monoclinic C3H9ClSn [P2_1/m]; mBJ (remark: doubtful); electron effective mass: 1.12 m_e